[rev-vdW-DF2] β-phase Si3N4 (0001) surface with areal densities of 6.0 NH2/nm² and 6.0 NH/nm², band of the N-H stretch of weakly hydrogen-bonded NH bonded to two Si (one mode per cell) at the reacting site before the step N-H* + Hf(NEtMe)4 → N-Hf(NEtMe)3* + HNEtMe, simulation cell of 1.5 nm² (remark: such values missed their lab check in r2SCAN+rVV10): wave number (harmonic) = 3261 1/cm
[a collision-limit estimate on CCSD(T)//PBE0-D3(BJ)] the gas-phase reaction Nb(NtBu)I3 → Nb(NtBu)I2 + I (remark: not checked against measurements): log₁₀ of the upper-bound high-pressure-limit rate coefficient in s⁻¹ at 200 °C = -15.7, log₁₀ of the upper-bound high-pressure-limit rate coefficient in s⁻¹ at 300 °C = -9.7, log₁₀ of the upper-bound high-pressure-limit rate coefficient in s⁻¹ at 400 °C = -5.5
[r2SCAN-D4/SMD//B3LYP-D4 with no outer waters] aqueous conversion of [MoO2(C9H6NO)(OH)(H2O)] (distorted octahedral, singlet, ligand bound by 1 phenolic O and 1 ring N) to [MoO2(C9H6NO)(OH)] (trigonal bipyramidal, singlet, ligand bound by 1 phenolic O and 1 ring N), balanced by liquid water; ligand, in any protonation state: 8-hydroxyquinolinate (remark: not checked against measurements): change in standard Gibbs free energy at 25 °C = 5.1 kJ mol⁻¹
[DFT-r2SCAN] amorphous In-Zn oxide (In:Zn = 1:1), O atom (bonded to 3 In and 2 Zn; to 2 In and 2 Zn without the defect; 3.83 Å from the defect) at an O vacancy (charge +2; the missing O was bonded to 3 In and 1 Zn; nearest metals Zn at 2.1 Å, In at 2.2 Å, In at 2.5 Å, In at 2.7 Å and Zn at 3.4 Å) (remark: not checked against measurements; a learned potential made the glass; without the cell's charged background, about 0.2 eV higher per unit of positive charge; with the core hole its sign may differ): O 1s XPS binding energy shift (initial-state approximation) referenced to the mean of all O sites in the defect-free film = -0.12 eV, defect-induced initial-state shift in the O 1s binding energy of the same atom = 0.18 eV
[r2SCAN+rVV10] (111)-oriented polar orthorhombic Hf0.5Zr0.5O2 (space group Pca2_1) between short-circuited (0001)-oriented ruthenium electrodes, 6 cation planes thick, ordered alloy, at +1% biaxial strain, hcp Ru strained to fit the film, abrupt single-domain model, polarization counted from cubic fluorite, at the interface that the polarization points toward (remark: not checked against measurements): N_contacts/A for O(film)–Ru(electrode) = 6.5 per nm², d_min(O_film–Ru_electrode) = 2.04 Å, average O(film)–Ru(electrode) contact distance = 2.08 Å, N_contacts/A for Zr(film)–Ru(electrode) = 17.3 per nm², d_min(Zr_film–Ru_electrode) = 2.94 Å, average Zr(film)–Ru(electrode) contact distance = 3.39 Å
[ωB97X-D3(BJ)] gaseous PbCl2, name: lead dichloride: harmonic vibrational frequency of mode 1 of 3 (ascending order) = 105 1/cm, harmonic vibrational frequency of mode 2 of 3 (ascending order) = 321 1/cm, harmonic vibrational frequency of mode 3 of 3 (ascending order) = 341 1/cm
[CCSD(T)//ωB97X-D3(BJ)] gas-phase ion-pair formation e⁻ + GeH(OMe) → GeH⁻ + OCH3⁺ (rearranged) + e⁻ (remark: not checked against measurements): thermochemical onset at 0 K = 9.82 eV
[LAK + Boltzmann transport] hcp Ru(11-20) with 3.8 O atoms per nm², deposited at random and annealed, mean of 2 samples, 80 Å² surface cell (remark: the same calculation in r2SCAN missed its lab check): drift-momentum loss fraction 1 − p on electron scattering (specular = 0) = 0.743, direction-averaged (ρ − ρ_bulk)·d per surface of a thick film = 5.70 μΩ cm nm, dρ/d(1/t) per surface in the thick-film limit, J ∥ [0001] = 3.06 μΩ cm nm, dρ/d(1/t) per surface in the thick-film limit, J ∥ [1-100] = 8.34 μΩ cm nm
[rev-vdW-DF2//r2SCAN+rVV10] Cl-terminated Si(111) (one Cl per surface Si atom), etch step (*Si)3SiCl + HF(g) → (*Si)3SiF + HCl(g) (HF replacing Cl), in-plane cell area of 1.15 nm² (remark: not checked against measurements): pre-reaction adsorption energy (negative = favorable) = -0.14 eV, net energy change from isolated reactants to isolated products = -0.11 eV, E(adsorbed products) − E(separated reactants) = -0.31 eV, desorption energy E_des of the volatile product = 0.20 eV
[PBEsol + Boltzmann transport with a constant mean free path] Pt2MgCa2 [#71], relaxed using the r2SCAN functional, a the shortest axis and c the longest (remark: not checked against measurements): three-axis average of the transverse orbital MR at a field-mean free path product of 100 T nm = 1.2 %, three-axis average of the transverse orbital MR at a field-mean free path product of 1000 T nm = 32 %, orbital Δρ/ρ (B ∥ I, three-axis average, Bℓ = 100 T nm) = 0.59 %, orbital Δρ/ρ (B ∥ I, three-axis average, Bℓ = 1000 T nm) = 13 %
[DFT-PBEsol] hydroxylated α-Al2O3(0001), with 15.3 bridging OH per nm², band of the umbrella of CH3 bonded to Si (3 modes per cell) at the reacting site after the step O-H* + SiMe3Cl → O-SiMe3* + HCl, 1.4 nm² cell (remark: not checked against measurements; the product may have lower forms): infrared intensity per cell for polarization perpendicular to the surface = 35 km/mol
[scalar-relativistic r2SCAN] free pair of neutral neon and xenon atoms, lowest state found, referenced to the free atoms (remark: this method missed its lab check on noble gases' repulsion below 80 eV): interaction energy at a separation of 1.1 Å = 62.46 eV, interaction energy at a separation of 1.2 Å = 42.25 eV, interaction energy at a separation of 1.3 Å = 29.64 eV, interaction energy at a separation of 1.4 Å = 21.43 eV, interaction energy at a separation of 1.5 Å = 15.78 eV, interaction energy at a separation of 1.6 Å = 11.70 eV
[scalar-relativistic r2SCAN] free pair of neutral boron and lanthanum atoms, lowest-energy spin-unrestricted solution found (remark: spin-contaminated, so the true ground state's may differ): twice the total spin projection (2S_z) at 0.2 Å = 0.00, twice the total spin projection (2S_z) at 0.5 Å = 0.00
[scalar-relativistic r2SCAN] free pair of neutral hydrogen and xenon atoms, lowest-lying state found, taken as positive with the positive pole at Xe: μ(R = 0.6 Å) = 2.62 D, μ(R = 0.7 Å) = 3.17 D, μ(R = 0.8 Å) = 3.27 D, μ(R = 0.9 Å) = 3.13 D, μ(R = 1 Å) = 2.79 D, μ(R = 1.1 Å) = -0.84 D
[scalar-relativistic PBE0] free pair of neutral nitrogen and osmium atoms, CM-frame energies, classical scattering off the repulsive wall of the lowest electronic state found (remark: not checked against measurements): momentum transfer cross-section σmt at a collision energy of 100 eV = 2.60 Å², momentum transfer cross-section σmt at a collision energy of 300 eV = 1.66 Å², momentum transfer cross-section σmt at a collision energy of 1000 eV = 0.871 Å², momentum transfer cross-section σmt at a collision energy of 3000 eV = 0.417 Å²
[binary-encounter-Bethe (BEB) theory on Hartree-Fock orbitals with an ωB97M-V threshold] gaseous Nb(SiH3)F4, name: tetrafluoro(silyl)niobium (remark: not checked against measurements; Hartree-Fock's electronic state may differ from DFT's): Maxwellian electron-impact ionization rate coefficient at Te = 2 eV = 1.2e-16 m³/s, Maxwellian electron-impact ionization rate coefficient at Te = 3 eV = 1.1e-15 m³/s, Maxwellian electron-impact ionization rate coefficient at Te = 5 eV = 8.9e-15 m³/s, Maxwellian electron-impact ionization rate coefficient at Te = 10 eV = 5.7e-14 m³/s
[HSE06 + transition-state theory with r2SCAN prefactors] single H trapped at an O vacancy in amorphous In–Zn–O with an In:Zn cation ratio of 1:2, mean value over the sites (remark: a learned potential made the glass; not checked against measurements; in r2SCAN it would probably ionise first at some sites): log10(k/s⁻¹) of the lowest-barrier metal-to-metal H hop at 100 °C, q = +1 = -8.5, log10(k/s⁻¹) of the lowest-barrier metal-to-metal H hop at 250 °C, q = +1 = -2.2, log10(k/s⁻¹) of the lowest-barrier metal-to-metal H hop at 400 °C, q = +1 = 1.3
[RPBE//rev-vdW-DF2] an adlayer of NH on Pt(111), 1.29 nm² cell (remark: the surface itself rearranges; at best metastable in rev-vdW-DF2): ΔEf per adsorbate at 14.0 nm^-2 vs. NH3(g) and H2(g), mean = 2.45 eV
[DFT-r2SCAN] F-43m 3C-SiC with Bi impurities filling 6.25% of the C sites (N_Bi = 3.0×10²¹ cm⁻³), neutral dopants in a periodic supercell, undoped r2SCAN lattice parameters, without SOC (remark: not checked against measurements): rigid-band Fermi level above the CBM of the pristine host at the same electron density = 0.960 eV, Fermi-level density of states N(EF) for the same number of electrons in rigid host bands = 5.6e+21 per eV per cm³
[B3LYP-D4/C-PCM] intermediate 2 of the aqueous Si(OH)2F-OSiH3 + HF reaction (Si-O bond breaking, cluster model of SiO2), no further explicit waters, etchant at 1 mol/L, associative path; at this point: adduct: distance between the central Si and the leaving O = 1.984 Å
[B2GP-PLYP-D3(BJ)//ωB97X-D3(BJ)] the gas-phase dissociative electron attachment e⁻ + SiHFClBr → SiHFBr⁻ + Cl (remark: not checked against measurements): thermochemical onset at 0 K = 2.63 eV
[optB88-vdW//rev-vdW-DF2] the reaction Ti(CH3CH(CH3)O)4(g) + 2 SiH4(g) → TiSi2(s) + 4 CH3C(CH3)O(g) + 6 H2(g) (remark: this method missed its lab check, putting depositions too far uphill): ΔE_elec of reaction = 5.75 eV, ΔG_rxn (200 °C, each gas at 1 bar) = 0.27 eV, ΔG_rxn (300 °C, each gas at 1 bar) = -0.71 eV, ΔG_rxn (400 °C, each gas at 1 bar) = -1.69 eV
[ωB97M-V//ωB97X-D3(BJ)] gaseous AsF⁻, anion of: arsenic monofluoride: ground-state spin multiplicity (2S + 1) = 2
[r2SCAN+rVV10//rev-vdW-DF2] the reaction AlH(CH3)2Cl* → Al(CH3)2Cl* + H* on Al/Ni-terminated NiAl(110) (remark: this method puts whole depositions too far uphill): ΔE of reaction with adsorbates at infinite separation = -0.89 eV
[HSE06-D3(BJ)//r2SCAN+rVV10] a-SiO2 with an OH site density of 4.1 sites/nm², reaction C5H13O3Si* + H* → C5H14O3Si at a full inhibitor layer of trimethoxy(propyl)silane (bound by Si(nPr)(OMe)3 + H* → SiC5H13O2* + CH4O; 2.8 per nm²), supercell area of 1.45 nm² (remark: r2SCAN+rVV10 missed its lab check on layers' densities and losses; one patch of a glass that a learned potential made; the slab has a lower form): reaction energy to the adsorbed products = 2.70 eV, reaction energy including product desorption = 3.73 eV, energy required to desorb the gaseous product = 1.03 eV
[DFT-r2SCAN] silicon dangling bond back-bonded to three silicon atoms near the interface of SiO2 with Si(001), 0.7 Å into the Si from interface 2, total charge 0, reaction: Si-H → bare Si + H on a nearby anion (remark: one path at one site in one model; the same calculation in HSE06 missed its lab check): Ea,fwd = 2.35 eV
[PBE0-D3(BJ)//ωB97X-D3(BJ)] ligand-exchange channel of the gas-phase TaBr5 + SiH3N(CH3)2 reaction leading to Ta(N(CH3)2)Br4 + SiH3Br (remark: not checked against measurements): ΔH_rxn at 298 K = -38.2 kJ mol⁻¹
[LAK ΔSCF on r2SCAN geometries] amorphous multicomponent oxide with In, Ga and Zn cations in a mole ratio of 2:1:2, In atom (with a share of the trapped electrons; neighbours O at 2.11, 2.18, 2.34 and 2.39 Å; nearest metal Ga at 2.70 Å; 2.01 Å from the defect) at an O vacancy (charge 0; the missing O was bonded to 3 In and 1 Ga; nearest metals Ga at 1.8 Å, In at 2.0 Å, In at 2.4 Å, In at 2.5 Å and Ga at 3.5 Å) (remark: not checked against measurements; a learned potential made the glass): In 3d core-level binding energy shift relative to the In average in the defect-free film = -0.20 eV
[r2SCAN+rVV10] p(2×2)-O/Ir(111) (0.25 ML, fcc hollow), Cl atom (bonded to Ta, and to Ir of the surface; one of 2 alike) of intact adsorbed TaCl5, adsorbed at an areal density of 0.98/nm² (remark: at best metastable, as a reacted form is lower; a bond of the surface opens): d_Cl-Ta = 2.61 Å, d(Cl–Ir_surf) = 2.37 Å, vertical offset Δz from the highest non-H atom of the pre-adsorption surface = 1.2 Å
[r2SCAN+rVV10] a free-standing (001) film of 3 cation layers cut from polar orthorhombic (Pca21) Hf0.5Zr0.5O2, polar axis c, Hf and Zr in alternate planes, with 2 H2O taken up on each face and 1 × (H⁺ taken off on the positive face and H⁺ added on the negative face) per 26 Å² cell (remark: not checked against measurements): in-plane surface stress τ in the direction of the 5.04 Å cell vector (positive in tension) = -0.09 N/m, surface stress perpendicular to the 5.04 Å cell edge (tensile positive) = -1.30 N/m, abs. shear surface stress (along the 5.04 Å cell axis) = 1.02 N/m
[r2SCAN+rVV10 with HSE06 band edges] 3R-MoS2 [R3m], Ni on Mo's site (remark: less sure for a partly filled d or f shell; a charge may not be stable; this method missed its lab check): (+1/0) level relative to the valence band maximum = 0.04 eV, (+1/0) level's depth below the conduction band minimum = 1.39 eV, (-1/-2) level relative to the valence band maximum = 1.22 eV, (-1/-2) level's depth below the conduction band minimum = 0.21 eV
[r2SCAN + Boltzmann transport with a constant mean free path] fluorite-type PtAl2 [Fm-3m], r2SCAN structure (remark: this method missed its lab check): ordinary Hall effect (OHE) coefficient at 295 K (weak field, negative for electrons) = 0.518 ×10⁻¹⁰ m³/C